P21/c monoclinic ZrO2 with 6.25% La and 3.12% Ce cation-site substitution and 1.56% compensating O-site vacancies, stress-free, one quasi-random Zr29La2CeO63 cell by r2SCAN+rVV10 => β angle 98.0 deg, volume per cation site 35.71 Å3
adsorbed cyclo-C(CH2CH3)(O)CCCHCH on the (211) surface of rhodium by r2SCAN+rVV10//rev-vdW-DF2 (remark: the same calculation in rev-vdW-DF2 missed its lab check; the slab's lower magnetic state isn't used) => reaction energy to form it from the gases CH4, H2O and H2 7.22 eV
gaseous CHF2CN, name: difluoroacetonitrile by ωB97M-V//ωB97X-D3(BJ) (remark: not checked against measurements; the ion is at best metastable) => vertical detachment energy (VDE) of the highly stretched anion 2.56 eV
Pca2_1 HfO2 (011) slab in vacuum (8 cation layers), polar axis c, with 2 × (F⁻ added on the positive face and O replaced by F on the negative face) per 37 Å² cell by one-shot HSE06 on r2SCAN+rVV10 orbitals and geometries (remark: this method missed its lab check; it may have no barrier to the lower form; only metastable; the k-mesh can miss a band edge) => ionization energy from the bulk VBM at the positive polar surface 7.05 eV, IE from the bulk valence band edge (P⁻ face) 6.69 eV
amorphous ternary oxide containing indium and zinc in a mole ratio of 5 to 1, O atom (neighbours Zn at 1.90 Å (which has 4 O), Zn at 2.03 Å (4 O), Zn at 2.05 Å (4 O), In at 2.23 Å (6 O); 2.38 Å from the defect) at interstitial H (charge 0; as H on metal; nearest metals Zn at 1.9 Å, Zn at 2.8 Å, Zn at 3.0 Å, In at 3.0 Å and In at 3.1 Å) by DFT (r2SCAN) (remark: a learned potential made the glass; this form is never the stable one in HSE06) => s-projected atomic spin population (PAW sphere) 0.005 electrons, spin-up minus spin-down p occupancy of the atom's PAW sphere 0.081 electrons
decomposition of surface-bound CH3NH2 to surface-bound CH2NH2 and hydrogen adatom on W(110) by RPBE//rev-vdW-DF2 (remark: not checked against measurements) => reaction energy E_rxn, non-interacting separate adsorbates -0.35 eV
SrF2(111) slab, reaction Sr* + 2 F* + 2 CH4(g) → Sr vacancy + Sr(CH3)2(g) + 2 HF(g) at a top Sr atom (originally bonded to 7 F), 1.29 nm² cell by ωB97M-V//r2SCAN+rVV10 (remark: r2SCAN+rVV10 missed its lab check on which materials etch) => overall reaction energy per atom removed 12.38 eV
clean Mo(110), reaction Mo(CO)6 → Mo(CO)5* + CO* at a full inhibitor layer of butyl(dimethylamino)dimethylsilane (bound by SiMe2(nBu)(NMe2) → SiC8H20N* + ½ H2; 2.0 per nm²), less one molecule per cell,, 1.54 nm² cell by r2SCAN+rVV10 (remark: not checked against measurements) => transition-state energy referenced to the reactants at infinite separation -5.21 eV, ΔE_TS, inhibited minus uninhibited surface, each at its best site 0.10 eV, adsorbed-product state energy with respect to the isolated reactants -5.50 eV
Si(111):Cl, reaction SiH3(g) + Cl* → SiH3Cl(g) (abstraction by a radical) at a surface Si atom, 1.15 nm² cell by rev-vdW-DF2//r2SCAN+rVV10 (remark: r2SCAN+rVV10 missed its lab check on barriers; a barrierless path may exist) => activation energy E_a measured from the adsorbed state 0.02 eV, E(TS) − E(separated reactants) -0.14 eV, reverse barrier from the adsorbed products 0.68 eV, largest energy rise from any state to any later state along the reaction coordinate, including product desorption 0.33 eV
low-density amorphous structure of InGaZnO4 at 5.24 grams per cubic centimetre, In atom (neighbours O at 2.05, 2.09, 2.13 and 2.29 Å; nearest metal Zn at 3.07 Å; 3.71 Å from the defect) with the most spin in its sphere at an O vacancy holding one H (charge 0; as H on metal; the missing O was bonded to 1 In, 1 Ga and 1 Zn; nearest metals Zn at 1.9 Å, In at 2.3 Å, Ga at 3.2 Å, In at 3.7 Å and In at 3.8 Å) by HSE06 on r2SCAN geometries (remark: a learned potential made the glass; it may ionize in a larger cell; this form is never the stable one in HSE06) => s-projected atomic spin population (PAW sphere) 0.121 electrons, spin-up minus spin-down p occupancy of the atom's PAW sphere 0.028 electrons, d-projected spin population within the atomic PAW sphere 0.001 electrons
Pca2_1 Hf0.5Zr0.5O2 (010) slab in vacuum (6 cation layers), polar axis c, Hf and Zr in alternate planes, with 1 × (O added as a peroxide) on each face per 27 Å² cell by HSE06 on r2SCAN+rVV10 geometries (remark: not checked against measurements; the k-mesh can miss a band edge) => electron affinity (EA) from the bulk conduction band minimum, higher-vacuum-level face 2.82 eV, χ (bulk CBM, lower-E_vac side) 2.71 eV
Y_Zr–V_O pair at the 180° (100) DW in polar o-phase ZrO2 (Pca2_1), with the tetragonal pattern reversed and the polar layers in register, charge +1, defect at (0, 0, 0) and (0.25, -0.25, 0.25) of the non-polar parent's cell, 3-fold O site, one defect per 51 Å² of wall, wall moving with oxygen crossing the cation plane by r2SCAN+rVV10 (remark: not checked against measurements) => domain-wall motion barrier without the defect, for the same wall area 0.077 eV
gas-phase reaction Al(CH3)3 + cyclo[CH2SiH2CH2SiH2] → Al(CH2SiH2CH2SiH2CH3)(CH3)2, second reactant: a molecular model of a carbosilane ring of two Si; surface modeled: a low-k organosilicate by ωB97X-D3(BJ) (remark: the new group bends back onto the metal, which a surface may not allow) => aluminum–carbon distance across the broken bond in the product 4.60 Å, MBO of the broken Al–C bond in the product 0.00, newly formed Al–C bond distance in the product 1.97 Å, Mayer bond order (MBO) of the newly formed Al–C bond in the product 0.94, newly formed Si–C bond distance in the product 1.86 Å, Mayer bond order (MBO) of the newly formed Si–C bond in the product 1.15
amorphous ternary oxide containing gallium and zinc in a mole ratio of 5 to 1, O atom (neighbours Ga at 1.84 Å (which has 5 O), Ga at 1.89 Å (3 O), Zn at 1.97 Å (5 O); 3.1 Å from the defect) at an O vacancy holding one H (charge 0; as H on metal; the missing O was bonded to 2 Ga and 1 Zn; nearest metals Ga at 1.9 Å, Ga at 2.0 Å, Zn at 2.3 Å, Ga at 3.2 Å and Ga at 3.3 Å) by LAK on r2SCAN geometries (remark: not checked against measurements; a learned potential made the glass; it may ionize in a larger cell; this form is never the stable one in HSE06) => Fermi contact coupling A_iso of ¹⁷O -65.6 MHz, ¹⁷O hyperfine coupling A_xx (smallest-magnitude principal value) -55.8 MHz, intermediate-magnitude principal value of the ¹⁷O hyperfine tensor -56.2 MHz, principal value of A(¹⁷O) with the largest magnitude -84.8 MHz
Ta-site vacancy in a-Ta75Si25, mean over sites by PBEsol on r2SCAN geometries (remark: not checked against measurements; a learned potential made the glass; sites were chosen for an easy hop of the host's atom) => E_form with bulk Ta as the reference 2.81 eV
amorphous In-Ga-Zn-O (In:Ga:Zn = 2:1:2), O atom (bonded to 2 In and 2 Zn at 1.95 to 2.26 Å), defect-free, quenched sample 1 by LAK on r2SCAN geometries (remark: such values missed their lab check; a learned potential made the glass) => electric quadrupole coupling constant C_Q of the O-17 nucleus -1.46 MHz